{"compound": "hydroxylated monoclinic HfO2(-111), with 2.3 terminal OH and 2.3 bridging OH per nm²", "system": "C atom (in C3H9HfNO; bonded to 3 H and C) of the adsorbed product of the step (O)2Hf(NEtMe)2* + H2O → (O)2Hf(NEtMe)(OH)* + HNEtMe (earlier: Hf(NEtMe)4 binds at O-H and loses NEtMe as HNEtMe, then the grafted group loses NEtMe as HNEtMe to another O-H), coverage 0.76 per nm²", "method": "r2SCAN ΔSCF on r2SCAN+rVV10 geometries", "remark": "its lab check passed, but had no case like this; the product may have lower forms", "core-level C 1s binding energy (from the vacuum level of the adsorbate-free surface, calibrated to one measured line) [eV]": 290.16}
{"compound": "gas-phase reaction Si(OMe)3(OiPr) → SiH(OMe)3 + Me2CO", "method": "transition-state theory on PBE0-D3(BJ)", "remark": "not checked against measurements", "log10 of the high-pressure rate constant in s⁻¹ (200 °C)": -18.7, "log10 of the high-pressure rate constant in s⁻¹ (300 °C)": -13.1, "log10 of the high-pressure rate constant in s⁻¹ (400 °C)": -9.1}
{"compound": "SiO2(0001) (α-quartz, 9.7 geminal silanols/nm²)", "system": "I atom (bonded to Hf; one of 4 alike) of intact adsorbed HfI4, coverage 0.70 per nm²", "method": "HSE06 ΔSCF on r2SCAN+rVV10 geometries", "remark": "its lab check passed, but had no case like this", "core-level I 3d5/2 binding energy (from the vacuum level of the adsorbate-free surface, calibrated to one measured line) [eV]": 625.20}
{"compound": "adsorbate-free Si(001)-(2×1)", "system": "reaction AsH3(g) → AsH2* + H* (dissociative adsorption) at facing atoms of two dimer rows (bare Si and bare Si), 2.36 nm² cell", "method": "r2SCAN+rVV10", "zero-point correction to the activation barrier (from the adsorbed state) [eV]": -0.10, "zero-point correction to the transition-state energy (relative to the separated reactants) [eV]": -0.03, "zero-point correction to the adsorption energy before reaction [eV]": 0.07}
{"compound": "gaseous PCl2(NCO)", "system": "name: dichloro(isocyanato)phosphine", "method": "binary-encounter-Bethe (BEB) theory on Hartree-Fock orbitals with an ωB97M-V threshold", "remark": "not checked against measurements", "electron-impact ionization rate coefficient (Maxwellian electrons, kT = 2 eV) [m³/s]": 1.9e-16, "electron-impact ionization rate coefficient (Maxwellian electrons, kT = 3 eV) [m³/s]": 1.8e-15, "electron-impact ionization rate coefficient (Maxwellian electrons, kT = 5 eV) [m³/s]": 1.3e-14, "electron-impact ionization rate coefficient (Maxwellian electrons, kT = 10 eV) [m³/s]": 7.7e-14}
{"compound": "InGaZnO4 (amorphous, quench rate = 270 K/ps)", "system": "In atom (bonded to 5 O; 2.82 Å from the defect) at interstitial H (charge -1; as a hydroxyl; nearest metals Ga at 2.4 Å, In at 2.5 Å, Zn at 2.5 Å, In at 2.8 Å and In at 2.8 Å)", "method": "HSE06 on r2SCAN geometries", "remark": "such values missed their lab check, which had only other elements; a learned potential made the glass; metals trap two of the electrons, and in HSE06 such forms are almost never as stable as charge +1; includes a lasting rearrangement of the glass", "quadrupole coupling C_Q of ¹¹⁵In [MHz]": 260}
{"compound": "V_O in a monoclinic-HfO2(001) stack between TaN(001) electrodes", "system": "1.9 Å from the electrode's outer plane at interface 2, at a site bonded to 2 Hf + 1 Ta, 7.5×10¹³ per cm²", "method": "DFT (r2SCAN)", "remark": "one site in one model; includes another atom's leaving its site; only its sign was checked against measurements", "shift of the electron barrier (positive if the effective work function rises) [eV]": -0.06}
{"compound": "iridium", "space_group": "Fm-3m", "system": "Ir vacancy at the (111) unstable stacking fault along the 1/6[11-2] slip path", "method": "RPBE on r2SCAN geometries", "remark": "not checked against measurements", "segregation energy (on the site nearest the fault plane, negative if bound) [eV]": -0.128}
{"compound": "gas-phase reaction LaCp3 + NH3 → LaCp2(NH2) + CpH", "method": "ωB97M(2)//PBE0-D3(BJ)", "remark": "not checked against measurements; the saddle lies below the separated products; the barrier from the reactants' complex may be much higher", "activation enthalpy at 298 K (one step, from separated reactants) [kJ/mol]": 94.6}
{"compound": "HNMe2 adsorbed on β-Si3N4(0001) with 6.0 OH and 6.0 NH per nm²", "system": "coverage 0.67 per nm², intact", "method": "rev-vdW-DF2//r2SCAN+rVV10", "remark": "not checked against measurements; the surface is metastable, as it has a lower form", "adsorption energy (negative if bound) [eV]": -0.84}
{"compound": "Cr(OH)(g) + e⁻ → Cr(g) + OH⁻(g)", "method": "ωB97M-V//ωB97X-D3(BJ)", "remark": "not checked against measurements", "thermochemical threshold energy at 0 K [eV]": 1.94}
{"compound": "the gas-phase dissociative ionization e⁻ + GaCl(OiPr) → GaCl + OiPr⁺ (rearranged) + 2 e⁻", "method": "ωB97M-V//ωB97X-D3(BJ)", "remark": "not checked against measurements", "thermochemical threshold energy at 0 K [eV]": 7.01}